Simulation summary

compound; system; theory; remark; O 1s BE (vs. E_vac of the adsorbate-free surface, one-point calibration to experiment) [eV]; ΔEB(O 1s) relative to the substrate line [eV]
(101)-oriented α-cristobalite SiO₂ with a single-silanol surface concentration of 4.9 × 10¹⁴ cm⁻²; "surface O atom (bonded to H and Si, and to Mg of the adsorbate; level with the adsorbate-free surface's top heavy atom) beside the adsorbed product of the step O-Mg(C5H5)* + H2O → O-Mg(OH)* + CpH (earlier: MgCp2 binds at O-H and loses Cp as CpH), coverage 0.61 per nm²"; HSE06 ΔSCF on r²SCAN+rVV10 geometries; "its lab check passed, but had no case like this; the product may have lower forms"; 539.96; 2.01
amorphous HfO₂ surface with F at an areal density of 6.7 atoms/nm²; "O atom (in ClMoO2; bonded to Mo, and to Hf of the surface; one of 2 alike) of reacted MoO2Cl2 (split into ClMoO2 (on Hf and O) and Cl (on Hf)), coverage 0.84 per nm²"; HSE06 ΔSCF on r²SCAN+rVV10 geometries; "its lab check passed, but had no case like this; one small patch, and a learned potential made the glass; the surface is metastable, as it has a lower form; other products may be lower"; 537.17; 1.55